## isolated neutral Li–Cr diatomic system, head-on impact, CM-frame energies, lowest electronic state obtained
scalar-relativistic PBE0 results
remark: not checked against measurements
classical turning point at 1 eV: 1.757 Å
classical turning point at 3 eV: 1.500 Å
classical turning point at 10 eV: 1.155 Å
classical turning point at 30 eV: 0.875 Å
classical turning point at 100 eV: 0.620 Å
classical turning point at 300 eV: 0.4179 Å

## a single Si adatom on bare Si(100), with buckled dimers (p(2×2))
r2SCAN+rVV10 results
remark: this method missed its lab check on barriers; the search for paths was incomplete; a saddle lies slightly off the traced path; probably depends on the cell's size
Ed (hopping, easiest direction): 0.757 eV
activation energy for surface diffusion by hopping, second-lowest-barrier direction: 1.232 eV